Computed values

| Compound | Space group | Functional | Result |
|---|---|---|---|
| hexagonal ordered HfSb₀.₅As₀.₅ | No. 194 | r2SCAN | occupation n_4s per As atom 1.4; occupied As 4s band center relative to the Fermi level -12.47 eV; occupation n_4p per As atom 3.7; occupied As 4p band center relative to the Fermi level -4.50 eV |
| orthorhombic VMnO₄ | No. 63 | r2SCAN+U | occupation n_3d per Mn atom 4.8; VBM-referenced center of mass of the occupied Mn 3d partial DOS -4.16 eV; occupation n_3d per V atom 2.9; VBM-referenced center of mass of the occupied V 3d partial DOS -4.40 eV; occupation n_2p per O atom 4.9; VBM-referenced center of mass of the occupied O 2p partial DOS -3.62 eV |
| Eu6NpO12 | R-3 | r2SCAN | occupation n_5d per Eu atom 1.1; VBM-referenced center of mass of the occupied Eu 5d partial DOS -3.03 eV; occupation n_4f per Eu atom 6.2; VBM-referenced center of mass of the occupied Eu 4f partial DOS -0.98 eV; occupation n_6d per Np atom 1.6; VBM-referenced center of mass of the occupied Np 6d partial DOS -4.15 eV |
| monoclinic FeYbNaO₃ | No. 12 | r2SCAN+U | occupation n_5d per Yb atom 1.3; occupied Yb 5d band center relative to the Fermi level -4.28 eV; occupation n_4f per Yb atom 13.1; occupied Yb 4f band center relative to the Fermi level -1.89 eV; occupation n_3d per Fe atom 6.1; occupied Fe 3d band center relative to the Fermi level -4.00 eV |
| orthorhombic Cu₂MgLa | No. 59 | r2SCAN | occupation n_5d per La atom 2.8; occupied La 5d band center relative to the Fermi level -1.89 eV; occupation n_4f per La atom 0.1; occupied La 4f band center relative to the Fermi level -1.83 eV; occupation n_3d per Cu atom 9.7; occupied Cu 3d band center relative to the Fermi level -3.10 eV |
| monoclinic Ag₂La₆O | No. 14 | r2SCAN | occupation n_2p per O atom 4.7; occupied O 2p band center relative to the Fermi level -5.12 eV |
| triclinic C₁₃H₁₁FeN₂O₉ | No. 2 | r2SCAN+rVV10 | occupation n_2p per N atom 3.1; VBM-referenced center of mass of the occupied N 2p partial DOS -5.78 eV; occupation n_1s per H atom 0.6; VBM-referenced center of mass of the occupied H 1s partial DOS -6.21 eV; occupation n_3d per Fe atom 5.8; VBM-referenced center of mass of the occupied Fe 3d partial DOS -3.94 eV |
| orthorhombic In₃Bi₂S₇ | No. 36 | r2SCAN+rVV10 | occupation n_6s per Bi atom 1.9; occupied Bi 6s band center relative to the Fermi level -11.46 eV; occupation n_6p per Bi atom 2.2; occupation n_5s per In atom 1.1; occupied In 5s band center relative to the Fermi level -7.01 eV; occupation n_5p per In atom 1.5 |
| orthorhombic LaBa₂GeSe₅ | No. 36 | r2SCAN+rVV10 | occupation n_5p per Ba atom 6.0; occupied Ba 5p band center relative to the Fermi level -13.47 eV; occupation n_5d per La atom 1.8; occupation n_4f per La atom 0.2; occupied La 4f band center relative to the Fermi level -2.12 eV; occupation n_4s per Ge atom 1.5 |
| tetragonal InAuPt₂ | No. 123 | r2SCAN | occupation n_5p per In atom 2.1; occupied In 5p band center relative to the Fermi level -4.82 eV |
| monoclinic TiHfC | No. 12 | r2SCAN | occupation n_5d per Hf atom 3.0; occupied Hf 5d band center relative to the Fermi level -2.58 eV; occupation n_3d per Ti atom 2.7; occupied Ti 3d band center relative to the Fermi level -2.02 eV; occupation n_2p per C atom 3.4; occupied C 2p band center relative to the Fermi level -3.66 eV |
| U2Ni3CuSi4 | P-4m2 | r2SCAN | occupation n_6d per U atom 3.0; occupied U 6d band center relative to the Fermi level -3.43 eV; occupation n_5f per U atom 2.9; occupied U 5f band center relative to the Fermi level -0.76 eV; occupation n_3d per Ni atom 8.8; occupied Ni 3d band center relative to the Fermi level -2.55 eV |
| tetragonal GaPd₄Ba₂As₃ | No. 115 | r2SCAN | occupation n_4p per Ga atom 2.0; occupation n_4s per As atom 1.7; occupied As 4s band center relative to the Fermi level -11.09 eV; occupation n_4p per As atom 3.9; occupied As 4p band center relative to the Fermi level -3.26 eV |
| trigonal CeAgRbF₆ | No. 149 | r2SCAN | occupation n_4p per Rb atom 6.0; VBM-referenced center of mass of the occupied Rb 4p partial DOS -8.49 eV; occupation n_4d per Ag atom 9.9; VBM-referenced center of mass of the occupied Ag 4d partial DOS -0.58 eV; occupation n_5d per Ce atom 1.2; VBM-referenced center of mass of the occupied Ce 5d partial DOS -4.16 eV |
| rhombohedral Ru₄MnV₃ | No. 166 | r2SCAN | occupation n_3d per V atom 3.8; occupied V 3d band center relative to the Fermi level -2.93 eV; occupation n_3d per Mn atom 5.5; occupied Mn 3d band center relative to the Fermi level -3.08 eV; occupation n_4d per Ru atom 7.3; occupied Ru 4d band center relative to the Fermi level -3.46 eV |
| rhombohedral SmCsSe₂ | No. 166 | r2SCAN+rVV10 | occupation n_5p per Cs atom 6.0; VBM-referenced center of mass of the occupied Cs 5p partial DOS -8.17 eV; occupation n_5d per Sm atom 1.8; occupation n_4p per Se atom 4.9; VBM-referenced center of mass of the occupied Se 4p partial DOS -1.38 eV |
| PbHg2TeO6 | R-3 | r2SCAN | occupation n_5s per Te atom 0.7; VBM-referenced center of mass of the occupied Te 5s partial DOS -10.03 eV; occupation n_5p per Te atom 1.3; VBM-referenced center of mass of the occupied Te 5p partial DOS -5.70 eV; occupation n_2p per O atom 5.0; VBM-referenced center of mass of the occupied O 2p partial DOS -2.93 eV |
| orthorhombic GaNi₂Ta₂ | No. 65 | r2SCAN | occupation n_5d per Ta atom 4.1; occupied Ta 5d band center relative to the Fermi level -2.58 eV; occupation n_3d per Ni atom 8.8; occupied Ni 3d band center relative to the Fermi level -2.35 eV; occupation n_4s per Ga atom 1.1; occupied Ga 4s band center relative to the Fermi level -7.37 eV |
| rhombohedral OsCeP₂ | No. 166 | r2SCAN | occupation n_5d per Ce atom 2.5; occupation n_4f per Ce atom 1.1; VBM-referenced center of mass of the occupied Ce 4f partial DOS -0.96 eV; occupation n_5d per Os atom 7.1; VBM-referenced center of mass of the occupied Os 5d partial DOS -2.83 eV; occupation n_3p per P atom 3.4 |
| monoclinic Nb₅ZrC₅ | No. 12 | r2SCAN | occupation n_4d per Zr atom 2.9; occupation n_4d per Nb atom 3.9; occupied Nb 4d band center relative to the Fermi level -3.53 eV; occupation n_2p per C atom 3.2; occupied C 2p band center relative to the Fermi level -4.14 eV |
| TaV4W5 | P4/mmm | r2SCAN | occupation n_5d per Ta atom 4.0; occupied Ta 5d band center relative to the Fermi level -2.32 eV; occupation n_3d per V atom 3.9; occupied V 3d band center relative to the Fermi level -1.58 eV; occupation n_5d per W atom 5.0; occupied W 5d band center relative to the Fermi level -2.15 eV |
| monoclinic Sn₂Pd₃Ca₂ | No. 12 | r2SCAN | occupation n_4d per Pd atom 9.5; occupied Pd 4d band center relative to the Fermi level -3.04 eV; occupation n_5s per Sn atom 1.6; occupied Sn 5s band center relative to the Fermi level -7.46 eV; occupation n_5p per Sn atom 3.1; occupied Sn 5p band center relative to the Fermi level -2.69 eV |
| orthorhombic GaPtNi | No. 62 | r2SCAN | occupation n_3d per Ni atom 8.9; occupied Ni 3d band center relative to the Fermi level -1.62 eV; occupation n_5d per Pt atom 9.0; occupied Pt 5d band center relative to the Fermi level -3.81 eV; occupation n_4s per Ga atom 1.2; occupied Ga 4s band center relative to the Fermi level -7.62 eV |
| La4GeTe2Se | P2/m | r2SCAN+rVV10 | occupation n_4p per Se atom 4.5; occupied Se 4p band center relative to the Fermi level -4.29 eV |